r2SCAN run on Ti3RuO8 in Immm, #71 finished: E_f = -2.75 eV per atom
HSE06 run on Ti8Ge16O47Se in P1, #1 finished: E_f = -2.13 eV per atom